Simulation summary

bond scission in Ta(CH3OH)(CH3O)4(NH)* to give Ta(CH3O)4(NH)* and CH3OH* on the N-terminated ε-TaN(10-11) slab / harmonic transition-state theory on r2SCAN+rVV10//rev-vdW-DF2 (remark: the same calculation in rev-vdW-DF2 missed its lab check on barriers; an earlier saddle may be higher; no saddle was found on the path) / log10 of the forward rate constant in s⁻¹ (200 °C) 13.0 / log10 of the forward rate constant in s⁻¹ (300 °C) 13.1 / log10 of the forward rate constant in s⁻¹ (400 °C) 13.1 / log10 of the backward rate constant in s⁻¹ (300 °C, per site at unit coverages) -0.4
(100) face of TiN with no adsorbed species, one impact of a neutral 25 eV Ar atom, θ = 0°, aim point 0.1 Å from the topmost Ti, impact parameter 0.10 Å to an Ti at depth 0.2 Å and 0.10 Å to an N at depth 2.2 Å, T = 0 K, depth positive below the host's top atom, negative above / r2SCAN molecular dynamics (remark: one trajectory, not a mean) / gain in potential energy (at 172 fs) 8.60 eV / gain in potential energy (at 214 fs) 10.04 eV
clean nickel (111) surface, ordered monolayer of the carboxylic acid C9H18O2 (R-COOH → RCOO* + ½ H2, R = octyl), grafting density 4.81 molecules/nm², 1 per simulation cell / optB88-vdW on rev-vdW-DF2 geometries (remark: not checked against measurements; uncertain by about 0.2 μB) / change in the ferromagnetic slab's spin moment on coating 0.2 μB per molecule
bare monoclinic HfO2(-111), F atom (bonded to Hf of the surface) of reacted TaF5 (split into F4Ta (on Hf and O) and F (on Hf)), coverage 0.76 per nm² / PBEsol ΔSCF on r2SCAN+rVV10 geometries (remark: not checked against measurements; other products may be lower) / core-level F 1s binding-energy shift (relative to F bonded to Ta in gaseous TaF5, a mean over 5 such atoms) -3.86 eV
V_Al near the SiO2/Al0.25Ga0.75N interface on the polar faces of Al0.25Ga0.75N, site 5.8 Å inside Al0.25Ga0.75N from interface 1, where the metal face (0001) of Al0.25Ga0.75N meets SiO2, with 4 N nearest neighbours / hybrid DFT (HSE06) (remark: one site in one model; this method missed its lab check) / isotropic N-14 hyperfine coupling of the atom with the most spin (charge state -1) 18.3 MHz
reconstructed C54 TiSi2(001) slab with 23.0 O per nm² adsorbed, removal of one surface atom as TiO2(g), periodic surface cell, 1.57 nm² in area / RPBE//r2SCAN+rVV10 (remark: not checked against measurements; a rebuilt layer, which a real surface needn't reach; an upper bound) / removal energy (at the easiest site found, with any ligands taken from the surface) 7.58 eV
amorphous InGaZnO4 with 6.9×10¹⁴ OH/cm², reaction O-TiCl3* + H2O → O-TiCl2(OH)* + HCl (co-reactant's ligand exchange; following O-H* + TiCl4 → O-TiCl3* + HCl; the grafted Ti is bonded to one O and one OH of the surface), slab model with a 1.16 nm² lateral cell / HSE06-D3(BJ)//r2SCAN+rVV10 (remark: r2SCAN+rVV10 missed its lab check on barriers; one patch of a glass that a learned potential made) / activation barrier (largest rise from a minimum to a saddle) 0.61 eV / reverse barrier (largest rise from a minimum to a saddle) 0.22 eV
wurtzite zinc monoxide, vacant Zn site next to a Ga atom occupying a Zn lattice site, lowest formation energy configuration for each q / hybrid DFT (HSE06) (remark: not checked against measurements) / relaxation volume (charge +1, Fermi level at the valence band top) 5.0 Å³ / relaxation volume (charge +1, Fermi level at the conduction band bottom) 7.6 Å³ / slope of the formation energy with tensile biaxial strain in the (001) plane (charge +1, Fermi level at the valence band top) -42 meV/% / slope of the formation energy with tensile strain under uniaxial stress along [100] (charge +1, Fermi level at the valence band top, minimum over orientations) -19 meV/% / slope of the formation energy with tensile strain under uniaxial stress along [100] (charge +1, Fermi level at the valence band top, maximum over orientations) -8 meV/%
W_6 cluster supported on a WS2 monolayer, most stable cluster geometry obtained, surface reaction not included / HSE06+D3(BJ)//r2SCAN+rVV10 (remark: the same calculation in r2SCAN+rVV10 missed its lab check; the intact adatom is only metastable) / binding energy per atom against isolated adatoms (positive if bound) 3.37 eV
amorphous indium gallium zinc oxide with an atomic ratio of In:Ga:Zn = 2:1:3, Zn atom (bonded to 4 O; 2.31 Å from the defect) at an O vacancy holding two H (charge +2; as one H on metal and a hydroxyl; the missing O was bonded to 4 In; nearest metals In at 2.2 Å, In at 2.2 Å, In at 2.5 Å, Zn at 3.0 Å and In at 3.1 Å) / LAK on r2SCAN geometries (remark: such values missed their lab check; a learned potential made the glass; includes a lasting rearrangement of the glass) / quadrupole coupling C_Q of ⁶⁷Zn 24.3 MHz
Si2H6* + Cl* → SiH3SiH2* + HCl* on NiSi2(111) (Si termination, precovered with 8.7 Cl per nm²), slab area 1.15 × 10⁻¹⁴ cm² per cell / RPBE//rev-vdW-DF2 (remark: the barrier may be too high, as the path starts above the reactants' lowest state; the surface itself rearranges; the layer rearranges into a higher form than its reference, and a lower one may exist; a lower path, on which other bonds change too, may exist) / energy of the transition state less that on the clean surface, both relative to the gas 3.81 eV
amorphous ternary oxide containing indium and zinc in a mole ratio of 5 to 1, O atom (bonded to 4 In; 3.22 Å from the defect) at an O vacancy (charge +2; the missing O was bonded to 3 In; nearest metals In at 2.3 Å, In at 2.5 Å, In at 3.2 Å, In at 3.6 Å and In at 3.7 Å) / DFT (r2SCAN) (remark: such values missed their lab check; a learned potential made the glass; includes a lasting rearrangement of the glass) / quadrupole coupling C_Q of ¹⁷O 2.01 MHz / field-gradient asymmetry η 0.66
subsurface interstitial H under the Cu(100) surface, the most weakly bound atom of an adsorbed layer of 10.2 H atoms/nm² (6 per cell), with the others left on the surface, most stable site up to 2.15 Å deep / rev-vdW-DF2 (remark: a host atom moved far off its site; metastable, as a structure with another adatom moved lies lower) / largest displacement of a host atom (in the cell, from all its H atoms together) 1.23 Å / strain energy of the host lattice (in the cell, from all its H atoms together) 0.79 eV
NH2NH adsorbed on the MeCp-precovered Rh(211) surface (1.7 MeCp/nm²), slab area 1.78 × 10⁻¹⁴ cm² per cell / rev-vdW-DF2 (remark: the layer has a lower arrangement that the search missed) / net Bader charge on the adsorbate -0.20 e / work function change on adsorption -0.14 eV / highest harmonic wavenumber of the adsorbate 3347 cm-1
amorphous indium gallium zinc oxide with an atomic ratio of In:Ga:Zn = 1:4:1, In atom (neighbours O at 2.13, 2.16, 2.20, 2.21, 2.21 and 2.25 Å; nearest metal Zn at 3.03 Å; 6.15 Å from the defect) at an O vacancy holding one H (charge 0; as H on metal; the missing O was bonded to 1 In and 2 Ga; nearest metals Ga at 1.7 Å, Ga at 2.1 Å, In at 3.0 Å, Ga at 3.2 Å and Ga at 3.3 Å) / DFT (r2SCAN) (remark: a learned potential made the glass; it may ionize in a larger cell; this form is never the stable one in HSE06) / net s spin on the atom (in its PAW sphere) 0.004 electrons / net p spin on the atom (in its PAW sphere) 0.001 electrons / net d spin on the atom (in its PAW sphere) 0.000 electrons
polar orthorhombic (Pca21) Hf0.5Zr0.5O2 with La on 6.25% of the cation sites and W on 3.12% of the cation sites, stress-free, one quasi-random Zr15Hf14La2WO64 cell, uniform polarization reversal with the polar and spacer layers swapping roles / HSE06 on r2SCAN+rVV10 geometries / computed band gap (at the transition state) 4.2 eV